Computed values

According to r2SCAN+rVV10, a rearranged form of fluorinated β-Ga2O3(010), with terminal F and bridging F, after replacing 2.2 O per nm² by 2 F each (1.37 nm² cell) (remark: a rebuilt layer, which a real surface needn't reach; from a provisional projection) has a mean ICOHP of the intact back bonds to F, O before the modification (surface Ga bonded to 1 F of the added atoms) of -4.69 eV and a mean ICOHP of the intact back bonds to F, O after the modification (surface Ga bonded to 1 F of the added atoms) of -4.72 eV.
At the r2SCAN+rVV10 level, the fluorinated (0001) surface of wurtzite ZnO (initial bridging F coverage 5.6 nm⁻²) at an adsorbed HF coverage of 3.7 nm⁻² (in-plane supercell area: 1.08 nm2) (remark: a rebuilt layer, which a real surface needn't reach; from a provisional projection; the polar slab has an unscreened field) shows a mean ICOHP of the intact back bonds to F, O before the modification (surface Zn bonded to 1 F of the added atoms) of -1.84 eV and a mean ICOHP of the intact back bonds to F, O after the modification (surface Zn bonded to 1 F of the added atoms) of -1.84 eV.
At the r2SCAN+rVV10 level, HF/fluorinated In2O3(111) (bixbyite, 2.3 HF per nm² adsorbed on a surface with 3.4 bridging F per nm²) (in-plane supercell area: 1.78 nm2) (remark: a rebuilt layer, which a real surface needn't reach; from a provisional projection) shows a mean ICOHP of the intact back bonds to F, O before the modification (surface In bonded to 1 F of the added atoms) of -3.48 eV and a mean ICOHP of the intact back bonds to F, O after the modification (surface In bonded to 1 F of the added atoms) of -3.37 eV.